Computed values

compound	case	theory	remark	result
originally adsorbate-free Si(100) with buckled dimer rows in p(2×2) order, with 1.7 HCl nm⁻² added by adsorption	removal of one surface atom as SiCl(g), in-plane supercell area: 1.18 nm2	rev-vdW-DF2//r²SCAN+rVV10	not checked against measurements; an upper bound	removal energy at the easiest site found, with any ligands taken from the surface 5.57 eV
amorphous In-Ga-Zn oxide (In:Ga:Zn = 2:2:1)	O atom (bonded to 1 In and 2 Ga; 3.00 Å from the defect) at interstitial H (charge -1; as H on metal; nearest metals In at 1.9 Å, In at 2.0 Å, Ga at 2.8 Å, Ga at 3.0 Å and In at 3.3 Å)	DFT-r2SCAN	such values missed their lab check; a learned potential made the glass; usually not the lowest form at this charge	nuclear quadrupole coupling constant C_Q of ¹⁷O 5.15 MHz; quadrupole asymmetry parameter η 0.81